[PBEsol] wurtzite silicon carbide, -1.5% strain applied along the [11-20] axis: hole effective mass mh* harmonically averaged over directions = 0.695 m₀, ΔE vs. the undeformed cell = 3.578 meV atom⁻¹, stress along the uniaxial loading direction (positive for tension) = -7.399 GPa [experiment: unstrained SiC (phase not stated): hole mass 1 m_e (mean value)]
[PBE] trigonal MgGeN2 (magnesium germanium nitride) (P3m1) (remark: doubtful: the gap is so narrow that the bands may be inverted): hole effective mass mh* harmonically averaged over directions = 0.462 m₀
[r2SCAN] trigonal ZrSi3C4 (P3m1): hole effective mass mh* harmonically averaged over directions = 0.464 m₀
[r²SCAN+rVV10] h-boron nitride (P6_3/mmc), +1% strain applied along the [1-100] axis (remark: doubtful): hole effective mass mh* harmonically averaged over directions = 0.977 m₀
[PBEsol] orthorhombic strontium tin sulfide (SrSnS3) (Pnma), +4.5% strain applied along the [100] axis: hole effective mass mh* harmonically averaged over directions = 0.824 m₀, ΔE vs. the undeformed cell = 5.420 meV atom⁻¹, stress along the uniaxial loading direction (positive for tension) = 1.694 GPa
[PBEsol] cubic sodium silver lithium sulfide (NaAg3Li4S4) (P-43m): hole effective mass mh* harmonically averaged over directions = 0.456 m₀, shear modulus (VRH average) = 19.43 GPa, Hill Young's modulus EH = 52.09 GPa, single-crystal elastic constant C11 = 81.73 GPa, single-crystal elastic constant C12 = 40.89 GPa
[LDA] tetragonal MgGeO2 (P4/nmm): hole effective mass mh* harmonically averaged over directions = 1.153 m₀
[LDA] orthorhombic gallium aluminum nitride (GaAlN2) (Pmn2_1), -0.8% isotropic strain within the (001) plane: hole effective mass mh* harmonically averaged over directions = 0.607 m₀
[PBEsol] trigonal rubidium rhodium gold carbide (Rb4RhAuC4) (P-3m1) (remark: doubtful): hole effective mass mh* harmonically averaged over directions = 0.828 m₀
[PBEsol] cubic magnesium zinc scandium oxide (MgZnSc4O8) (F-43m), +1.2% strain applied along the [001] axis: hole effective mass mh* harmonically averaged over directions = 1.060 m₀, ΔE vs. the undeformed cell = 0.763 meV atom⁻¹, stress along the uniaxial loading direction (positive for tension) = 1.878 GPa
[PW91] cubic TlPbI3 (thallium lead iodide) (Pm-3m), under 2 GPa: hole effective mass mh* harmonically averaged over directions = 0.075 m₀
[GFN1-xTB (tight binding)] monoclinic GeSi2N4 (Cc), -0.5% strain applied along the [010] axis (remark: doubtful): hole effective mass mh* harmonically averaged over directions = 2.759 m₀
[PBE+D3] hexagonal Ga2SeS (P6_3mc), -2% strain applied along the [1-100] axis: hole effective mass mh* harmonically averaged over directions = 0.326 m₀, ΔE vs. the undeformed cell = 2.595 meV atom⁻¹, stress along the uniaxial loading direction (positive for tension) = -1.730 GPa
[PBE+D3(BJ)] monoclinic indium aluminum oxide (InAl3O6) (Cm), +0.5% isotropic strain within the (001) plane: hole effective mass mh* harmonically averaged over directions = 2.761 m₀, ΔE vs. the undeformed cell = 0.469 meV atom⁻¹, half-trace of the in-plane stress tensor (compression negative) = 1.393 GPa
[r2SCAN] orthorhombic BiCuSCl2 (Cmcm), +2% strain applied along the [100] axis (remark: doubtful): hole effective mass mh* harmonically averaged over directions = 1.209 m₀
[PBEsol] trigonal Cd3S2Se (P3m1), -3% (10-10) biaxial strain, out-of-plane dimension fixed: hole effective mass mh* harmonically averaged over directions = 0.293 m₀, ΔE vs. the undeformed cell = 20.89 meV atom⁻¹, half-trace of the in-plane stress tensor (compression negative) = -4.382 GPa
[PBE+D3(BJ)] Sn3S4Se2 (P-3m1): hole effective mass mh* harmonically averaged over directions = 0.581 m₀
[GLLB-SC] monoclinic Ge3Si13 (Cm), -0.8% isotropic strain within the (001) plane: hole effective mass mh* harmonically averaged over directions = 0.217 m₀
[rVV10] In4AlP5 (Imm2), -2.4% biaxial strain in the (100) plane, other dimensions held: hole effective mass mh* harmonically averaged over directions = 0.182 m₀
[PBE] rhombohedral magnesium cadmium zinc oxide (Mg2CdZn5O8) (R3m): hole effective mass mh* harmonically averaged over directions = 0.733 m₀
[r2SCAN] monoclinic gallium aluminum phosphide (GaAl5P6) (Cm): hole effective mass mh* harmonically averaged over directions = 0.339 m₀
[PBE] trigonal mercury zinc sulfide (HgZn3S4) (P3m1): hole effective mass mh* harmonically averaged over directions = 0.404 m₀
[optB88-vdW] tetragonal barium mercury magnesium oxide (Ba2HgMgO4) (P4/mmm): hole effective mass mh* harmonically averaged over directions = 1.716 m₀
[vdW-DF] tetragonal potassium lanthanum hafnium oxide (KLaHf2O6) (P4/mmm) (remark: doubtful): hole effective mass mh* harmonically averaged over directions = 1.637 m₀
[PBEsol] monoclinic NbAl2SbO8 (Cm) (remark: doubtful): hole effective mass mh* harmonically averaged over directions = 3.471 m₀
[PBEsol] rhombohedral indium gallium aluminum sulfide (InGa2AlS6) (R3): hole effective mass mh* harmonically averaged over directions = 0.609 m₀
[rVV10] trigonal hafnium zirconium sulfide (Hf3ZrS8) (P-3m1), lattice fixed to that of Hf3TiS8: hole effective mass mh* harmonically averaged over directions = 0.621 m₀
[PBE] alpha-sodium disulfide, +1.6% isotropic strain within the (0001) plane: hole effective mass mh* harmonically averaged over directions = 1.109 m₀, ΔE vs. the undeformed cell = 1.920 meV atom⁻¹, half-trace of the in-plane stress tensor (compression negative) = 1.023 GPa
[PBE] trigonal cesium gold sulfide (CsAu3S2) (P-3m1): hole effective mass mh* harmonically averaged over directions = 0.675 m₀
[PBE] orthorhombic tin hafnium oxide (SnHf3O8) (Immm): hole effective mass mh* harmonically averaged over directions = 1.885 m₀
[r²SCAN+D3(BJ)] monoclinic scandium gallium aluminum nitride (Sc3Ga2AlN6) (Cm), under 16 GPa: hole effective mass mh* harmonically averaged over directions = 0.590 m₀
[r2SCAN] monoclinic GaCuSiO4 (C2/m) (remark: doubtful): hole effective mass mh* harmonically averaged over directions = 3.315 m₀